(110)-oriented orthorhombic Ge7SiO16 surface (Cmmm, No. 65) | band alignment in G0W0 (on r²SCAN's bands) (remark: about 0.3 eV less on a face of like energy) | ionisation energy by G0W0: 10.16 eV | electron affinity by G0W0 at the most stable face: 5.29 eV
GaSbO4 (P21/c) | DFT-r2SCAN | density: 6.54 g/cm³ | energy above competing phases: -100 meV/atom | cohesive energy: 4.59 eV/atom [observed: GaSbO4 (tetragonal, P42/mnm): density 6.57 g/cm³]
strontium hexagallate magnetoplumbite | DFT-HSE06 | theoretical band gap: 4.0 eV
orthorhombic Ti3Sb (Cmme, No. 67) | DFT-r2SCAN | bulk modulus: 117 GPa
thiospinel CuNi2S4 | DFT-r2SCAN | density: 4.72 g/cm³ | energy above competing phases: -12 meV/atom | cohesive energy: 4.01 eV/atom | states at Fermi level: 0.41 per eV per atom [observed: density 4.76 g/cm³ (fletcherite)]
hexagonal Sr3Hf4Zn10 (P-6m2, No. 187) | r²SCAN+rVV10 (remark: the magnetic order is undecided) | net moment: 0.0 μB per atom
Ti2WO7 (P21/m) | r²SCAN+rVV10 | net moment: 0.0 μB per atom
(010)-oriented orthorhombic LaNb3O9 surface (Pmma, No. 51) | DFT-PBEsol (remark: perhaps lowered by a distortion) | surface energy: 1.0 J/m²
rhombohedral Zr2N3H2 (R-3m, No. 166) | rev-vdW-DF2 | net moment: 0.0 μB per atom
monoclinic hafnium dioxide | a search for hops corrected in HSE06 (with a learned potential, which alone relaxed some or all structures) | migration barrier for interstitial Cu along the easiest path, by HSE06: 1.86 eV
tetragonal Ba2CuIrO6 (I4/m, No. 87) | r²SCAN+U | volume: 13 Å³ per atom
monoclinic La3Al2CrO9 (C2, No. 5) | DFT-r2SCAN | net moment: 0.0 μB per atom